DFT results

With MS2, we obtain for a freestanding sheet of MoS₂ (180°-twisted bilayer with S in the hollow position) an ionization potential of 5.6 eV.

With PBE, we obtain for a freestanding sheet of WSSe (bilayer, 180° twist, Se on top of S) (remark: doubtful) an ionization potential of 5.7 eV.